First-principles data

Formula  Symmetry  Case  Functional  Volume [A^3/atom]
GeSi5Sn4  I-4m2  pressure: 4 GPa  PBEsol  24.4